When NaSnP (P3m1) is calculated with r²SCAN+rVV10, the E_above_hull is 8 meV/atom, the E_coh per atom is 3.10 eV/atom, the calculated density is 3.77 g/cm3 and the ΔEf with SOC is -0.384 eV/atom. We ran DFT-r2SCAN on Sc₂CaS₄ (Fd-3m, No. 227) and found that its me* is 0.71 m₀. We ran DFT-r2SCAN on SnMg₄Ba₂Ge₃ (P-4m2, No. 115) and found that its optical dielectric constant (real part, 633 nm) is 12 and its imaginary part of the relative permittivity at 633 nm is 12. We ran DFT-r2SCAN on Zn5Ga (P4/mmm) (remark: elastically unstable) and found that its elastic stiffness C11 is 95.2 GPa, its elastic stiffness C12 is 88.8 GPa, its elastic stiffness C13 is 55.2 GPa, its elastic stiffness C33 is 142 GPa, its elastic stiffness C44 is -17.3 GPa and its elastic stiffness C66 is 44.6 GPa. We ran DFT-r2SCAN on Ga₂Cu₃Pd₄ (P-3m1, No. 164) and found that its intraband plasma frequency is 5.90 eV, its root-mean-square Fermi velocity is 9.73 ×10⁵ m/s, its ρ·λ is 14.0 ×10⁻¹⁶ Ω m², its min. plasma freq. is 3.85 eV, its ωp,max is 6.69 eV and its ρ × λ (best axis) is 10.9 ×10⁻¹⁶ Ω m². We ran DFT-r2SCAN on CuPdSi (P4/nmm, No. 129) and found that its Vzz at the Pd nucleus is -2.71 ×10²¹ V/m², its palladium electric field gradient (EFG) asymmetry parameter is 0.00, its magnitude of CQ(Pd) is 43.3 MHz, its highest NQR transition frequency for Pd is 13.0 MHz, its Vzz at the Cu nucleus is 1.23 ×10²¹ V/m² and its copper electric field gradient (EFG) asymmetry parameter is 0.00. When In₂LiCsCl₈ (R-3, No. 148) is calculated with r²SCAN+rVV10, the E_above_hull is 50 meV/atom, the E_coh per atom is 3.22 eV/atom and the calculated density is 3.31 g/cm3. We ran DFT-HSE06 on K₃SrP₂O₈ (C2/m, No. 12) and found that its largest magnitude of the magnetisation integrated over one O-centred atomic sphere is 0.34 μ_B. We ran r²SCAN+rVV10 on ThPd₃K₂S₆ (Fmmm, No. 69) and found that its volume is 24.1 Å^3/atom. When Ru₅FeTi₄ (P4/mmm, No. 123) is calculated with DFT-r2SCAN, the bulk modulus is 229 GPa. We ran DFT-r2SCAN on B27 hafnium monoboride and found that its DOS at the Fermi level is 0.37 per eV per atom. When GaCuOS (P2₁/c, No. 14) is calculated with DFT-r2SCAN, the DOS effective mass md* of the conduction band is 0.18 m₀, the effective density of states at the conduction band edge at room temperature is 1.9e+18 cm⁻³, the spacing of the two lowest CBs is 2.46 eV, the effective mass of holes is 1.8 m₀, the effective hole mass for density of states calculations is 4.4 m₀ and the valence-band effective DOS at room temperature is 2.3e+20 cm⁻³.